Simulation summary

[r2SCAN] hexagonal ZnO (P63mc) with Lu substituting for 6.25% of the Zn atoms (2.6×10²¹ cm⁻³), non-SOC calculation, ordered array of neutral impurities, host at its undoped r2SCAN lattice constants (remark: not checked against measurements): doped-to-undoped band velocity ratio at the Fermi surface, corrected for supercell band folding = 1, spectral weight of the unfolded band at the Fermi surface = 97 %, projection of the band onto Lu atoms at the Fermi surface = 2.9 %, projection of the pristine host band onto the atom the dopant replaces, at the Fermi surface = 2.6 %
[LAK on r²SCAN geometries] silicon (space group Fd-3m) substitutionally doped with gallium to 2.3×10²⁰ atoms/cm³ (0.463 atomic percent), non-SOC calculation, ordered array of neutral impurities, host at its undoped r2SCAN lattice constants (remark: not checked against measurements): doped-to-undoped band velocity ratio at the Fermi surface, corrected for supercell band folding = 0.96, spectral weight of the unfolded band at the Fermi surface = 87 %, projection of the band onto Ga atoms at the Fermi surface = 3.8 %, projection of the pristine host band onto the atom the dopant replaces, at the Fermi surface = 0.5 %
[TASK on r²SCAN geometries] β-Ga2O3:Hf (C2/m) with [Hf] = 3.2×10²¹ cm⁻³ (8.33% of the Ga sites), r2SCAN cell dimensions of the dopant-free crystal, periodic neutral dopants on 6-coordinate sites with O ligands, spin-orbit effects excluded (remark: not checked against measurements): doped-to-undoped band velocity ratio at the Fermi surface, corrected for supercell band folding = 0.94, spectral weight of the unfolded band at the Fermi surface = 90 %, projection of the band onto Hf atoms at the Fermi surface = 4.7 %, projection of the pristine host band onto the atom the dopant replaces, at the Fermi surface = 4.1 %
[HSE06 on r²SCAN geometries] 4H-SiC (P63mc) with Ge on 2.78% of the C sites (1.3×10²¹ cm⁻³), periodic array of neutral dopants, site beside 4 Si (quasi-cubic), at the undoped r2SCAN lattice, site symmetry 3m, no spin-orbit coupling (remark: not checked against measurements; another form is close in energy, and other methods may prefer it): doped-to-undoped conduction band velocity ratio at the filling level for one electron per dopant, corrected for supercell band folding = 0.99, Bloch character of the unfolded conduction band at the filling level for one electron per dopant atom = 93 %, germanium admixture in the conduction band at the level reached if each dopant gave one electron = 1.9 %, projected weight of the undoped conduction band on the atom to be replaced, at the level one electron per dopant would reach = 1.0 %
[LAK on r²SCAN geometries] germanium-doped SnO2 (P42/mnm) with [Ge_Sn] = 8.6×10²⁰ cm⁻³ (3.12% of that sublattice), non-SOC calculation, ordered array of neutral impurities, host at its undoped r2SCAN lattice constants (remark: not checked against measurements): doped-to-undoped conduction band velocity ratio at the filling level for one electron per dopant, corrected for supercell band folding = 1, Bloch character of the unfolded conduction band at the filling level for one electron per dopant atom = 99 %, germanium admixture in the conduction band at the level reached if each dopant gave one electron = 2.1 %, projected weight of the undoped conduction band on the atom to be replaced, at the level one electron per dopant would reach = 1.8 %
[HSE06 on r²SCAN geometries] substitutional Si_(1−x)Ge_x (Fd-3m, x = 3.12%, [Ge] = 1.5×10²¹ cm⁻³), non-SOC calculation, ordered array of neutral impurities, host at its undoped r2SCAN lattice constants (remark: not checked against measurements): doped-to-undoped conduction band velocity ratio at the filling level for one electron per dopant, corrected for supercell band folding = 1, Bloch character of the unfolded conduction band at the filling level for one electron per dopant atom = 99 %, germanium admixture in the conduction band at the level reached if each dopant gave one electron = 3.9 %, projected weight of the undoped conduction band on the atom to be replaced, at the level one electron per dopant would reach = 3.1 %
[TASK on r²SCAN geometries] germanium (space group Fd-3m) substitutionally doped with nitrogen to 3.4×10²⁰ atoms/cm³ (0.781 atomic percent), neutral dopants arranged periodically, fixed undoped r2SCAN cell, without spin-orbit interaction, Ec evaluated at L (remark: not checked against measurements): doped-to-undoped conduction band velocity ratio at the filling level for one electron per dopant, corrected for supercell band folding = 0.67, Bloch character of the unfolded conduction band at the filling level for one electron per dopant atom = 81 %, nitrogen admixture in the conduction band at the level reached if each dopant gave one electron = 3.3 %, projected weight of the undoped conduction band on the atom to be replaced, at the level one electron per dopant would reach = 0.8 %
[HSE06 on r²SCAN geometries] hexagonal SiC (4H, P6₃mc) with 1.0×10²¹ In atoms/cm³ occupying 2.08% of the C positions, periodically repeated neutral dopants, h site coordinated by 4 Si, r2SCAN lattice constants of the pristine host, site symmetry 3m, no SOC (remark: not checked against measurements; another form is close in energy, and other methods may prefer it): band velocity relative to the undoped band's (corrected for the array's band folding, valence band, at the level that one hole per dopant would reach) = 0.82, spectral weight remaining in the unfolded VB where the Fermi level would lie for one hole per dopant = 78 %, share of the band on In (valence band, at the level that one hole per dopant would reach) = 0.7 %, share of the band on the replaced atom before doping (valence band, at the level that one hole per dopant would reach) = 1.6 %